{"compound": "outward N diffusion at Ru(10-10)", "system": "nitrogen at 1.4 atoms per nm², moving from its lowest energy minimum at depths of 2.15 to 4.3 Å to its lowest at depths up to 2.15 Å", "method": "RPBE + harmonic transition-state theory on rescaled rev-vdW-DF2 geometries and vibrations", "log₁₀ rate constant (s⁻¹) at 200 °C": 0.3, "log₁₀ rate constant (s⁻¹) at 300 °C": 2.5, "log₁₀ rate constant (s⁻¹) at 400 °C": 4.1}
{"compound": "α-cristobalite SiO2(101) with 2.4 OSiMe3 and 2.4 OH per nm²", "system": "recoil ejection of CH3 from the surface, single trajectory, recoil energy 5.055 eV, whole CH3 group kicked along the outward surface normal, 1 C–Si bond to the surface, group's C atom 1.00 Å below the topmost atom, 1.63 nm² cell, 0 K", "method": "r2SCAN molecular dynamics", "potential energy change ΔV at 6.68 fs along the trajectory [eV]": 0.89, "potential energy change ΔV at 14.52 fs along the trajectory [eV]": 2.09, "potential energy change ΔV at 24.44 fs along the trajectory [eV]": 3.09, "potential energy change ΔV at 39.26 fs along the trajectory [eV]": 3.80, "potential energy change ΔV at 58.76 fs along the trajectory [eV]": 4.01, "potential energy change ΔV at 82.76 fs along the trajectory [eV]": 4.19}
{"compound": "single Si adatom on Si(111), with one H on each top Si atom", "method": "HSE06//r2SCAN+rVV10", "remark": "the same calculation in r2SCAN+rVV10 missed its lab check on barriers; it has partly or wholly broken a bond of the surface", "lowest hopping diffusion barrier [eV]": 1.294}
{"compound": "C54 TiSi2", "space_group": "Fddd", "system": "interstitial N diffusion, path: the lowest for long-range travel along one line", "method": "RPBE", "remark": "a rival form or path lies close; not checked against measurements", "minimum eigenvalue of ΔPij = Pij(saddle) − ⟨Pij(ground state)⟩, averaged over orientations, P being the elastic dipole tensor (positive for expansion) [eV]": -6.2, "middle principal value of the elastic dipole difference between the transition state and the orientational average of the ground state, positive for expansion [eV]": -0.2, "max. principal value of the migration dipole tensor, transition state minus orientational average of the ground state (> 0 for expansion) [eV]": 4.9}
{"compound": "Ir(111), with a quarter layer of O in fcc hollows (2×2)", "system": "surface Ir atom (bonded to 9 Ir, and to C of the adsorbate; 1.2 Å below the adsorbate-free surface's top heavy atom) beside intact adsorbed benzene, coverage 0.98 per nm²", "method": "RPBE ΔSCF on r2SCAN+rVV10 geometries", "remark": "its lab check passed, but had no case like this; a bond of the surface opens", "binding energy Eb of the iridium 4f7/2 level with respect to the Fermi energy after calibration to one experimental line [eV]": 60.38, "Ir 4f7/2 core-level shift with respect to the substrate line [eV]": -0.43}
{"compound": "gas-phase reaction Co(acac)(CO)2 + H2 → CoH(CO)2 + Hacac", "system": "acac: acetylacetonato", "method": "PBE0-D3(BJ)", "remark": "not checked against measurements; the saddle lies below the separated products; a ground state's spin is unsure; oxidative addition wasn't searched", "one-step barrier height in enthalpy at 298 K with respect to the free reactants [kJ mol⁻¹]": 87.6, "activation entropy at 298 K and 1 bar for a single step, relative to separated reactants [J/(mol K)]": -107}
{"compound": "BAs", "space_group": "F-43m", "system": "Frank partial at the edge of an interstitial-type faulted loop, Burgers vector 1/3⟨111⟩, line along ⟨110⟩, fault plane (111), core structure: 5/7 ring, with every atom fourfold, dipole array with cores 17 Å apart", "method": "dielectric-dependent r2SCAN hybrid on r2SCAN geometries", "remark": "not checked against measurements; the cell has little or no gap, so it may not be converged; an electronic state is unsure", "total energy per unit length of dislocation line, E_core + Eel + ESF, As/B core average [eV/Å]": 2.026}
{"compound": "amorphous ternary oxide containing indium and gallium in a mole ratio of 3 to 1", "system": "In atom (bonded to 6 O; 3.72 Å from the defect) at interstitial H (charge +1; as a hydroxyl; nearest metals In at 2.6 Å, In at 2.6 Å, Ga at 2.8 Å, In at 2.8 Å and In at 3.2 Å)", "method": "HSE06 on r2SCAN geometries", "remark": "such values missed their lab check, which had only other elements; a learned potential made the glass; includes a lasting rearrangement of the glass; the sign means little, as η is near 1", "¹¹⁵In quadrupolar coupling constant C_Q [MHz]": 118}
{"compound": "NiSi", "space_group": "Pnma", "system": "(0 1 1)-oriented surface, outer planes as cut: Ni2/Si2/Si2/Ni2 at depths of 0.0/0.8/1.7/2.5 Å, axes: 5.2 × 3.4 × 5.6 Å", "method": "optB88-vdW//rev-vdW-DF2", "remark": "not checked against measurements", "work function φ [eV]": 4.70, "measured": "NiSi (Pnma): work function 4.82 eV"}
{"compound": "pair of neutral F and V atoms in vacuum", "system": "lowest-lying state found, central collision (b = 0), energy in the centre-of-mass frame", "method": "scalar-relativistic MP2", "remark": "not checked against measurements; less sure, as one determinant describes the pair poorly", "closest-approach distance at 3000 eV [Å]": 0.2366}
{"compound": "amorphous oxide with a metal composition of In:Ga:Zn = 2:2:1", "system": "O atom (bonded to 1 In, 1 Ga and 1 Zn; 2.84 Å from the defect) at interstitial H (charge +1; as a hydroxyl; nearest metals Ga at 2.5 Å, In at 2.7 Å, Ga at 2.8 Å, Zn at 2.8 Å and In at 2.9 Å)", "method": "r2SCAN", "remark": "not checked against measurements; a learned potential made the glass; without the cell's charged background, about 0.2 eV higher per unit of positive charge; with the core hole its sign may differ", "initial-state O 1s core-level shift (CLS) from the mean O binding energy in the defect-free film [eV]": -0.17, "O 1s BE shift (initial state only, same atom, defective minus pristine) [eV]": -0.04}
{"compound": "five-coordinate site of GaF3(01-12)", "system": "reaction Ga* + 3 F* + 3 Hhfac(g) → Ga vacancy + Ga(hfac)3(g) + 3 HF(g) at a top Ga atom (originally bonded to 5 F), 2.01 nm² surface cell", "method": "ωB97M-V//r2SCAN+rVV10", "remark": "r2SCAN+rVV10 missed its lab check on which materials etch", "overall reaction energy per atom removed [eV]": 2.95}
{"compound": "lithium and boron co-doped ZnO, hexagonal BN-like polymorph with planarity enforced, 16.7% and 16.7% of cation sites respectively", "system": "zero pressure, one Zn32Li8B8O48 SQS", "method": "r2SCAN+rVV10", "average Bader charge of Zn [e]": 1.30, "average Bader charge of Li [e]": 0.90, "average Bader charge of B [e]": 2.42, "average Bader charge of O [e]": -1.42}
{"compound": "low-density amorphous InGaZnO4 (5.53 g/cm³)", "system": "O atom (bonded to 2 In and 2 Zn at 2.04 to 2.19 Å), defect-free quenched configuration #3", "method": "LAK on r2SCAN geometries", "remark": "such values missed their lab check; a learned potential made the glass", "¹⁷O C_Q [MHz]": 2.85}
{"compound": "T-phase (P42/nmc) ZrO2 (100) film with 8 layers of metal ions and vacuum on both sides", "system": "bare slab, Miller indices for a 3.6 × 3.6 × 5.2 Å cell", "method": "HSE06 on r2SCAN+rVV10 geometries", "remark": "not checked against measurements", "E_rel of the parent crystal (reference: bulk monoclinic P21/c) [meV per cation]": 95.3}
{"compound": "the reaction Al(N(CH3)2)(Me-amd)* → Al(Me-amd)* + N(CH3)2* on Al/Sc-terminated Al3Sc(111)", "system": "Me-amd: N,N'-dimethylacetamidinate", "method": "optB88-vdW//rev-vdW-DF2", "remark": "the same calculation in rev-vdW-DF2 missed its lab check", "forward barrier Ea,fwd, referenced to the adsorbed reactant [eV]": 1.19}
{"compound": "the reaction chain-C6* → 2 CCC* on Al/Ir-terminated IrAl(110)", "system": "chain-C6: a chain of bare carbon atoms", "method": "harmonic transition-state theory on rev-vdW-DF2", "remark": "this method missed its lab check on barriers", "log10 of the rate constant of the forward reaction in s⁻¹ at 200 °C": -6.4, "log10 of the rate constant of the forward reaction in s⁻¹ at 300 °C": -3.1, "log10 of the rate constant of the forward reaction in s⁻¹ at 400 °C": -0.8, "log10 of the reverse rate coefficient in s⁻¹ per surface site at 300 °C, for unit coverages of the reacting species": 4.2}
{"compound": "dissociative electron capture by gaseous GeClBr2 to give GeBr2 + Cl⁻", "method": "PBE0-D3(BJ)//ωB97X-D3(BJ)", "remark": "not checked against measurements", "reaction threshold energy from thermochemistry at 0 K [eV]": -1.39}
{"compound": "clean W(110)", "system": "reaction Mo(NMe2)4 → C8H23MoN4* + H* (by C-H scission; Mo(NMe2)4 = tetrakis(dimethylamido)molybdenum) at a full inhibitor layer of butanethiol (bound by BuSH → C4H9* + S* + ½ H2; 2.7 per nm²), less one molecule per cell,, 10 Pa gas pressure, 1.48 nm² cell", "method": "transition-state theory on optB88-vdW//r2SCAN+rVV10", "remark": "not checked against measurements; an unconfirmed saddle; its electronic state is in doubt; with estimated vibrations", "activation energy for reaction out of the adsorbed state from the Arrhenius equation at 250 °C [eV]": 0.62, "log10[k(250 °C)/s⁻¹] for the adsorbed precursor state reacting": 2.7}
{"compound": "hydroxylated α-Al2O3(0001) surface with 15.3 bridging OH groups per nm²", "system": "band of the rock of CH3 bonded to Si (mixed with the bend of OH bonded to two Al; the higher in wavenumber of 2 such; 4 modes per cell) at the reacting site after the step O-H* + SiMe2(NMe2)2 → O-SiMe2(NMe2)* + HNMe2, cell area 1.4 nm²", "method": "r2SCAN+rVV10", "remark": "not checked against measurements; the product may have lower forms", "IR intensity per cell with the field normal to the surface [km/mol]": 12}
{"compound": "amorphous In-Ga-Zn oxide (In:Ga:Zn = 5:1:6)", "system": "Zn atom (bonded to 4 O; 2.39 Å from the defect) at interstitial H (charge -1; as a hydroxyl; nearest metals Zn at 2.4 Å, Ga at 2.5 Å, Zn at 2.6 Å, In at 2.8 Å and In at 3.0 Å)", "method": "r2SCAN", "remark": "not checked against measurements; a learned potential made the glass; it may ionize in a larger cell; metals trap two of the electrons, and in HSE06 such forms are almost never as stable as charge +1; without the cell's charged background, about 0.2 eV higher per unit of positive charge; with the core hole its sign may differ", "initial-state Zn 1s core-level shift (CLS) from the mean Zn binding energy in the defect-free film [eV]": 0.10, "Zn 1s BE shift (initial state only, same atom, defective minus pristine) [eV]": 0.10}
{"compound": "Hf(NH3) adsorbed on Hf/N-terminated HfN(100)", "method": "rev-vdW-DF2", "remark": "this method missed its lab check; the program warned about an electronic state", "formation energy referenced to solid hafnium and NH3 gas [eV]": 1.19}
{"compound": "tetragonal P42/nmc phase of ZrO2 with Sn on 6.25% of the cation sublattice and charge-uncompensated vacancies on 1.56% of the O sublattice", "system": "zero pressure, one Zr30Sn2O63 SQS", "method": "HSE06 on r2SCAN+rVV10 geometries", "remark": "not checked against measurements", "calculated band gap (counting any defect levels) [eV]": 3.86}
{"compound": "AlH adsorbate on Cu(111)", "method": "rev-vdW-DF2", "remark": "this method missed its lab check", "formation energy referenced to solid aluminum and H2 gas [eV]": -0.21}
{"compound": "the gas-phase ion-pair formation e⁻ + nBuNH2 → CH3CH2CH2CHNH2⁺ + H⁻ + e⁻", "system": "parent molecule: butylamine", "method": "ωB97M-V//ωB97X-D3(BJ)", "remark": "not checked against measurements", "reaction threshold energy from thermochemistry at 0 K [eV]": 8.54}
{"compound": "the gas-phase dissociative electron attachment e⁻ + Mg(OAc)2 → Mg(OAc) + OAc⁻", "method": "ωB97M-V//ωB97X-D3(BJ)", "remark": "not checked against measurements", "reaction threshold energy from thermochemistry at 0 K [eV]": 2.45}
{"compound": "elementary step cyclo[C(CH)CCHCHCH]* → cyclo[C(CH)CCCHCH]* + H* over Si-terminated PtSi(011) (lattice parameters b < a < c)", "method": "RPBE//rev-vdW-DF2", "forward barrier Ea,fwd, referenced to the adsorbed reactant [eV]": 2.67}
{"compound": "gaseous ZrI2", "system": "name: zirconium diiodide", "method": "CCSD(T)//ωB97X-D3(BJ)", "remark": "not checked against measurements", "adiabatic ionization energy [eV]": 7.01}
{"compound": "Si2N2O", "space_group": "Cmc21", "system": "Ge on Si's site, charge -1, spin 1/2, about C1 symmetry, nucleus: O with 1 Si at 1.61 Å and 1 Ge at 1.89 Å, 1.89 Å from the atom with the most spin", "method": "PBEsol on HSE06 geometries", "remark": "this charge is never the stable one", "isotropic ¹⁷O HFCC [MHz]": -143, "uniaxial hyperfine constant b of the oxygen-17 nucleus (A∥ = a + 2b) [MHz]": -27.3, "¹⁷O NQCC [MHz]": 3.75, "Voronoi spin population of the atom [electrons]": 0.183}
{"compound": "rutile TiO2", "space_group": "P4_2/mnm", "system": "Ag interstitial (Ag(i)), each chemical potential set to the energy per atom of the pure element", "method": "HSE06", "remark": "a lower state may be missing; the guest may have taken a host atom's site; not checked against measurements", "ΔEf(q = +2) with the Fermi energy at the VBM [eV]": 0.01}
{"compound": "gaseous CF3CF2CO", "method": "ωB97M-V//ωB97X-D3(BJ)", "remark": "not checked against measurements", "adiabatic ionization energy [eV]": 8.50}
{"compound": "pair of neutral Mo and Ir atoms in vacuum", "system": "most stable electronic state found", "method": "scalar-relativistic r2SCAN", "splitting between the two lowest-energy electron configurations found (R = 0.8 Å) [eV]": 0.08, "splitting between the two lowest-energy electron configurations found (R = 0.9 Å) [eV]": 0.14, "splitting between the two lowest-energy electron configurations found (R = 1 Å) [eV]": 0.39, "splitting between the two lowest-energy electron configurations found (R = 1.1 Å) [eV]": 0.06, "splitting between the two lowest-energy electron configurations found (R = 1.2 Å) [eV]": 0.19, "splitting between the two lowest-energy electron configurations found (R = 1.3 Å) [eV]": 0.58}